{"formula": "C3 Ta2 V1(010) surface", "sg": "Immm", "case": "8.7 Å slab", "xc": "DFT-PBE", "density of states N(E) averaged over approximately EF ± 0.2 eV [states/eV per atom]": 0.354}
{"formula": "Ag2 Al2 Cu1(001) surface", "sg": "Immm", "case": "6.8 Å slab", "xc": "AM05", "workfunction [eV]": 4.1}
{"formula": "epsilon-indium(III) sulfide(10-11) surface", "case": "8.2 Å slab", "xc": "HSE06@PBE", "valence band maximum below the vacuum level [eV]": 7.3}
{"formula": "WC-type vanadium nitride(11-20) surface", "case": "9.5 Å slab", "xc": "DFT (LDA)", "density of states N(E) averaged over approximately EF ± 0.2 eV [states/eV per atom]": 0.519}
{"formula": "α-tungsten carbide", "case": "oxygen atom occupying a carbon lattice site, 1-in-18 replacement", "xc": "DFT-r2SCAN", "unit cell dimension a [Å]": 2.912, "lattice parameter c [Å]": 2.836, "average distance from the impurity site to the 6 nearest atoms [Å]": 2.231, "lattice volume change on a per-atom basis [%]": -0.017}
{"formula": "rhombohedral BiAlO3(11-20) surface", "sg": "R3c", "case": "10.7 Å slab", "xc": "HSE06@PBE", "calculated Eg [eV]": 3.3}
{"formula": "Ce1 O8 Zr3", "sg": "Pm-3m", "xc": "DFT-PBEsol", "harmonic mean of the directional hole effective masses [m0]": 1.521, "polycrystalline shear modulus in the Voigt-Reuss-Hill approximation [GPa]": 100.1, "VRH-averaged elastic modulus E [GPa]": 263.2, "highest phonon frequency at q = 0 for the cell used in the calculation [1/cm]": 660.2, "polycrystalline Poisson's ratio ν (Hill average)": 0.315, "longitudinal wave velocity of the polycrystalline aggregate [km s⁻¹]": 7.500}
{"formula": "ordered Sn0.25Si0.75(010) surface", "sg": "Fmm2", "case": "slab thickness 9.6 Å, H-passivated", "xc": "optB88-vdW", "surface formation energy with respect to the bulk and H2 molecules [J/m²]": 0.311}